| Formula | System | Functional | Remark | Result |
|---|---|---|---|---|
| the aqueous cleavage of the Si-O bond of Si(OH)3-OB(OH)2 (a cluster model of borosilicate glass) by HF2⁻ | 3 further explicit waters, etchant at 1 mol/L, associative path | ωB97M-V/C-PCM//B3LYP-D4 | this method missed its lab check | Gibbs free energy of the reactant complex relative to the separated reactants at 25 °C 1.3 kJ mol⁻¹; Gibbs energy of activation Δ‡G for TS1 measured from the isolated reactants (formation of the Si-F bond, 25 °C) 23.4 kJ mol⁻¹; relative free energy ΔG of the adduct IM1 at 25 °C (separated reactants taken as zero) 18.9 kJ mol⁻¹; Gibbs free energy change from the isolated reactants to the second transition state (hydrogen transfer) at 25 °C 34.6 kJ mol⁻¹; ΔG of the second intermediate vs. separated reactants (adduct, 25 °C) 30.4 kJ mol⁻¹; ΔG(separated reactants → Si-O cleavage TS3) at 25 °C 33.0 kJ mol⁻¹ |
| aqueous cleavage of the Si-Si bond of SiH2-SiH2 in the ring SiH2(SiH2)3 (a cluster model of amorphous silicon) by HF | 3 additional explicit H₂O, etchant at 1 mol L⁻¹, associative reaction path | r2SCAN-D4/SMD//B3LYP-D4 | this method missed its lab check | Gibbs free energy of the reactant complex relative to the separated reactants at 25 °C 31.5 kJ mol⁻¹; Gibbs activation energy ΔG‡ of TS1 measured from the separate reactants (2 H transfers with formation of the Si-F bond, 25 °C) 66.6 kJ mol⁻¹; relative free energy ΔG of the adduct IM1 at 25 °C (separated reactants taken as zero) 63.3 kJ mol⁻¹; Gibbs free energy ΔG at 25 °C of the second transition state, in which the Si–Si bond breaks, referenced to infinitely separated reactants 68.1 kJ mol⁻¹; relative free energy of the bond-cleaved second intermediate bearing a new group on its center (25 °C, sum of isolated reactants set to zero) 53.7 kJ mol⁻¹; ΔG‡ of TS3 (step with 2 H transfers) with respect to the separated reactants at 25 °C 55.0 kJ mol⁻¹ |
| the aqueous cleavage of the Al-O bond of Al(OH)F(H2O)-OAl(OH)2(H2O) (a cluster model of Al2O3) by H2O2 (keeping its O-O bond) | 3 further explicit waters, etchant at 1 mol/L, a path on which the metal first binds the new group | LC-ωPBE-D3(BJ)/SMD//B3LYP-D4 | this method missed its lab check; includes the metal's uptake of water; the metal may hold too few waters; forms with a further bridge, which can be much lower, were left out | Gibbs free energy of the reactant complex relative to the separated reactants at 25 °C -3.3 kJ mol⁻¹; Gibbs energy of activation Δ‡G for TS1 measured from the isolated reactants (formation of the Al-O bond, 25 °C) 6.8 kJ mol⁻¹; G(first intermediate) − G(separated reactants) at 25 °C (intermediate with the bond intact and a new non-water group on the metal) -10.0 kJ mol⁻¹; ΔG‡ of TS2 (3 H transfers) measured from the separated reactants at 25 °C 10.3 kJ mol⁻¹; ΔG(separated reactants → Int2) at 25 °C, with the bond still intact and a new ligand other than water on the metal -14.4 kJ mol⁻¹; ΔG(separated reactants → Al-O cleavage TS3) at 25 °C 27.5 kJ mol⁻¹ |
| aqueous Ti–N bond cleavage by HF and H3O⁺ in the Ti(OH)3-NH2 cluster model of an oxidized titanium nitride surface | microsolvated by 3 additional H2O, c(preassociated etchant) = 1 mol/L, entering ligand first adds to the metal center | r2SCAN-D4/SMD//B3LYP-D4 | this method missed its lab check; includes the metal's uptake of water; the metal may hold too few waters | Gibbs free energy of the reactant complex relative to the separated reactants at 25 °C -48.5 kJ mol⁻¹; Gibbs activation energy ΔG‡ of TS1 measured from the separate reactants (2 H transfers with formation of the Ti-F bond, 25 °C) -35.8 kJ mol⁻¹; Gibbs energy with respect to the infinitely separated reactants of the intermediate with the bond intact and a new group other than water coordinated to the metal at 25 °C -82.1 kJ mol⁻¹; free-energy change from the separated reactants to the second transition state (Ti–N bond scission accompanied by hydrogen transfer) at 25 °C -42.2 kJ mol⁻¹; Gibbs free energy change from the separated reactants to the product complex at 25 °C -82.1 kJ mol⁻¹ |
| Ta–O bond-breaking reaction with two HF in aqueous etching of Ta2O5, modeled by the TaO(OH)2-OTaO(OH)2 cluster | microsolvated by 3 additional H2O, c(preassociated etchant) = 1 mol/L, entering ligand first adds to the metal center | LC-ωPBE-D3(BJ)/SMD//B3LYP-D4 | this method missed its lab check; includes the metal's uptake of water; the metal may hold too few waters; forms with a further bridge, which can be much lower, were left out | Gibbs free energy of the reactant complex relative to the separated reactants at 25 °C -84.2 kJ mol⁻¹; G(TS1) − G(separated reactants) for Ta–F bond formation with H transfer at 25 °C -66.5 kJ mol⁻¹; G(first intermediate) − G(separated reactants) at 25 °C (intermediate with the bond intact and a new non-water group on the metal) -138.1 kJ mol⁻¹; free energy of the second transition state (formation of the Ta–F bond) relative to the isolated reactants at 25 °C -85.3 kJ mol⁻¹; ΔG(separated reactants → Int2) at 25 °C, with the bond still intact and a new ligand other than water on the metal -97.9 kJ mol⁻¹; Gibbs free energy of the third intermediate (bond intact, new non-water ligand on the metal) relative to the separated reactants at 25 °C -174.8 kJ mol⁻¹ |
| aqueous cleavage of the Si-Si bond of SiH(OH)-SiH2 in the ring SiH(OH)(SiH2)4 (a cluster model of amorphous silicon) by HF2⁻ | 3 additional explicit H₂O, etchant at 1 mol L⁻¹, associative reaction path | PBE0-D3(BJ)/SMD//B3LYP-D4 | this method missed its lab check | Gibbs free energy of the reactant complex relative to the separated reactants at 25 °C 19.9 kJ mol⁻¹; Gibbs energy of activation Δ‡G for TS1 measured from the isolated reactants (formation of the Si-F bond, 25 °C) 51.2 kJ mol⁻¹; relative free energy ΔG of the adduct IM1 at 25 °C (separated reactants taken as zero) 38.1 kJ mol⁻¹; Gibbs free energy ΔG at 25 °C of the second transition state, in which the Si–Si bond breaks, referenced to infinitely separated reactants 54.4 kJ mol⁻¹; relative free energy of the bond-cleaved second intermediate bearing a new group on its center (25 °C, sum of isolated reactants set to zero) 37.9 kJ mol⁻¹; ΔG‡ of TS3 (step with 2 H transfers) with respect to the separated reactants at 25 °C 43.8 kJ mol⁻¹ |
| silicon nitride wet-etch step in which aqueous F⁻ with NH4⁺ breaks the Si-N bond of the model cluster Si(NHSiH3)2F-NHSiH3 | 3 extra explicit H2O, [preassociated etchant] = 1 M, associative mechanism | ωB97M-V/SMD//B3LYP-D4 | this method missed its lab check | Gibbs free energy of the reactant complex relative to the separated reactants at 25 °C 23.6 kJ mol⁻¹; Gibbs energy of activation Δ‡G for TS1 measured from the isolated reactants (formation of the Si-F bond, 25 °C) 42.7 kJ mol⁻¹; relative free energy ΔG of the adduct IM1 at 25 °C (separated reactants taken as zero) 4.4 kJ mol⁻¹; Gibbs free energy change from the isolated reactants to the second transition state (hydrogen transfer) at 25 °C 25.5 kJ mol⁻¹; ΔG of the second intermediate vs. separated reactants (adduct, 25 °C) 18.8 kJ mol⁻¹; ΔG(separated reactants → Si-N cleavage TS3) at 25 °C 34.2 kJ mol⁻¹ |
| Si–N scission by HF2⁻(aq) in SiH3-NHSiH3 (H-rich nitride/polysilazane cluster model) | 3 additional explicit H₂O, etchant at 1 mol L⁻¹, associative reaction path | DLPNO-CCSD(T)/CBS//B3LYP-D4 plus ωB97M-V/SMD solvation | this method missed its lab check | Gibbs free energy of the reactant complex relative to the separated reactants at 25 °C 29.2 kJ mol⁻¹; G(TS1) − G(separated reactants) for Si–F bond formation with H transfer at 25 °C 50.0 kJ mol⁻¹; Gibbs energy of the addition intermediate at 25 °C measured from the isolated reactants -8.4 kJ mol⁻¹; Gibbs free energy change from the separated reactants to the product complex at 25 °C -23.6 kJ mol⁻¹ |
| the aqueous cleavage of the Si-Si bond of SiH(SiH3)F-SiH3 (a cluster model of silicon) by OH⁻ | 3 further explicit waters, etchant at 1 mol/L, associative path | LC-ωPBE-D3(BJ)/SMD//B3LYP-D4 | this method missed its lab check | Gibbs free energy of the reactant complex relative to the separated reactants at 25 °C 38.3 kJ mol⁻¹; relative free energy ΔG of the adduct IM1 at 25 °C (separated reactants taken as zero) -13.9 kJ mol⁻¹; Gibbs free energy ΔG at 25 °C of the second transition state, in which the Si–Si bond breaks, referenced to infinitely separated reactants 22.3 kJ mol⁻¹; relative free energy of the bond-cleaved second intermediate bearing a new group on its center (25 °C, sum of isolated reactants set to zero) 16.1 kJ mol⁻¹; Gibbs free energy change from the separated reactants to the product complex at 25 °C -100.2 kJ mol⁻¹ |
| wet-etch step in which H2SO4 in water breaks the In-P bond of the InP cluster model In(OH)2(H2O)-PH2 | microsolvated by 3 additional H2O, c(preassociated etchant) = 1 mol/L, entering ligand first adds to the metal center | ωB97M-V/SMD//B3LYP-D4 | this method missed its lab check; includes the metal's uptake of water; the metal may hold too few waters | Gibbs free energy of the reactant complex relative to the separated reactants at 25 °C -84.4 kJ mol⁻¹; Gibbs energy of activation Δ‡G for TS1 measured from the isolated reactants (formation of the In-O bond, 25 °C) -70.0 kJ mol⁻¹; G(first intermediate) − G(separated reactants) at 25 °C (intermediate with the bond intact and a new non-water group on the metal) -95.9 kJ mol⁻¹; ΔG‡ of TS2 (2 H transfers) measured from the separated reactants at 25 °C -13.1 kJ mol⁻¹; ΔG(separated reactants → Int2) at 25 °C, with the bond still intact and a new ligand other than water on the metal -72.0 kJ mol⁻¹; ΔG(separated reactants → In-P cleavage TS3) at 25 °C -42.7 kJ mol⁻¹ |
| H2O2-mediated oxidation of the Ge–Ge bond of Ge(SiH3)2(OH)-GeH3 (a molecular model of SiGe) in water | +3 explicit H2O, 1 M etchant, 1-step oxidation | ωB97M-V/C-PCM//B3LYP-D4 | this method missed its lab check | Gibbs free energy of the reactant complex relative to the separated reactants at 25 °C 22.2 kJ mol⁻¹; Gibbs free energy change from the separated reactants to the product complex at 25 °C -343.4 kJ mol⁻¹ |
| the aqueous cleavage of the Hf-N bond of Hf(NH2)3-NHHf(NH2)3 (a cluster model of a nitrogen-rich nitride of Hf) by H3PO4 | 3 further explicit waters, etchant at 1 mol/L, a path on which the metal first binds the new group | r2SCAN-D4/SMD//B3LYP-D4 | this method missed its lab check; includes the metal's uptake of water; the metal may hold too few waters; forms with a further bridge, which can be much lower, were left out | Gibbs free energy of the reactant complex relative to the separated reactants at 25 °C -456.0 kJ mol⁻¹; Gibbs energy of activation Δ‡G for TS1 measured from the isolated reactants (formation of the Hf-O bond, 25 °C) -450.4 kJ mol⁻¹; G(first intermediate) − G(separated reactants) at 25 °C (intermediate with the bond intact and a new non-water group on the metal) -561.0 kJ mol⁻¹; Gibbs free energy change from the isolated reactants to the second transition state (hydrogen transfer) at 25 °C -523.0 kJ mol⁻¹; ΔG(separated reactants → Int2) at 25 °C, with the bond still intact and a new ligand other than water on the metal -554.7 kJ mol⁻¹; Gibbs energy of the third activated complex (Hf-O bond forming) minus the summed Gibbs energies of the individual reactants at 25 °C -537.0 kJ mol⁻¹ |
| cleavage of the Si-N bond in Si(NH2)2F-NHSiH3 (a Si3N4 model cluster) by aqueous F⁻ | 2 additional explicit H₂O, etchant at 1 mol L⁻¹, associative reaction path | PBE0-D3(BJ)/SMD//B3LYP-D4 | this method missed its lab check | Gibbs free energy of the reactant complex relative to the separated reactants at 25 °C 20.9 kJ mol⁻¹; G(TS1) − G(separated reactants) for Si–O bond formation with H transfer at 25 °C 73.9 kJ mol⁻¹; relative free energy ΔG of the adduct IM1 at 25 °C (separated reactants taken as zero) 38.2 kJ mol⁻¹; ΔG‡ of TS2 (2 H transfers) measured from the separated reactants at 25 °C 43.5 kJ mol⁻¹; ΔG of the second intermediate vs. separated reactants (adduct, 25 °C) -8.8 kJ mol⁻¹; Gibbs energy of the third activated complex (Si-F bond forming) minus the summed Gibbs energies of the individual reactants at 25 °C 62.5 kJ mol⁻¹ |
| aqueous cleavage of the Sn-O bond of Sn(CH3)(OH)2-OSn(OH)2CH3 (a cluster model of a tin-oxo resist) by HO2⁻ (keeping its O-O bond) | pathway with the entering group first bound to the metal, at 1 M etchant with 3 more explicit waters | LC-ωPBE-D3(BJ)/SMD//B3LYP-D4 | this method missed its lab check; includes the metal's uptake of water; the metal may hold too few waters; forms with a further bridge, which can be much lower, were left out | Gibbs free energy of the reactant complex relative to the separated reactants at 25 °C -34.9 kJ mol⁻¹; Gibbs energy of activation Δ‡G for TS1 measured from the isolated reactants (formation of the Sn-O bond, 25 °C) -24.1 kJ mol⁻¹; G(first intermediate) − G(separated reactants) at 25 °C (intermediate with the bond intact and a new non-water group on the metal) -32.4 kJ mol⁻¹; ΔG‡ of TS2 (2 H transfers) measured from the separated reactants at 25 °C -16.4 kJ mol⁻¹; ΔG(separated reactants → Int2) at 25 °C, with the bond still intact and a new ligand other than water on the metal -43.5 kJ mol⁻¹; Gibbs free energy change from the separated reactants to the product complex at 25 °C -18.2 kJ mol⁻¹ |
| aqueous cleavage of the Al-N bond of Al(OH)2(H2O)-NHAl(OH)2(H2O) (a cluster model of AlN) by H2O2 (keeping its O-O bond) | pathway with the entering group first bound to the metal, at 1 M etchant with 3 more explicit waters | PBE0-D3(BJ)/SMD//B3LYP-D4 | this method missed its lab check; includes the metal's uptake of water; the metal may hold too few waters; forms with a further bridge, which can be much lower, were left out | Gibbs free energy of the reactant complex relative to the separated reactants at 25 °C -12.3 kJ mol⁻¹; Gibbs energy of activation Δ‡G for TS1 measured from the isolated reactants (formation of the Al-O bond, 25 °C) 12.2 kJ mol⁻¹; G(first intermediate) − G(separated reactants) at 25 °C (intermediate with the bond intact and a new non-water group on the metal) 5.1 kJ mol⁻¹; ΔG‡ of TS2 (2 H transfers) measured from the separated reactants at 25 °C 9.6 kJ mol⁻¹; ΔG(separated reactants → Int2) at 25 °C, with the bond still intact and a new ligand other than water on the metal 6.9 kJ mol⁻¹; ΔG‡ for Al-N cleavage with H transfer via TS3 measured from the separated reactants at 25 °C 53.8 kJ mol⁻¹ |
| hydrolytic cleavage in water of the germanium–hydrogen bond of germanium modeled as a GeH(GeH3)2–H cluster | +6 explicit H2O, pure H2O, direct, no adduct | LC-ωPBE-D3(BJ)/SMD//B3LYP-D4 | this method missed its lab check | Gibbs free energy of the reactant complex relative to the separated reactants at 25 °C 15.5 kJ mol⁻¹; Gibbs energy of activation Δ‡G from separated reactants (germanium–oxygen bond formation, germanium–hydrogen bond cleavage and hydrogen transfer, T = 25 °C) 190.4 kJ mol⁻¹; Gibbs free energy change from the separated reactants to the product complex at 25 °C 21.8 kJ mol⁻¹ |